an adlayer of SiH3 on Co/Si-terminated CoSi(100), 1.17 nm² cell by RPBE//rev-vdW-DF2 (remark: not checked against measurements; at best metastable in rev-vdW-DF2) => average formation energy per adsorbate at a coverage of 7.7 nm⁻², relative to gas-phase SiH4 and H2 -0.02 eV, average formation energy per adsorbate at a coverage of 10.2 nm⁻², relative to gas-phase SiH4 and H2 0.56 eV